Computed values

We ran r²SCAN+rVV10 on HgGa4As4S (R3m) and found that its incompressibility is 72 GPa.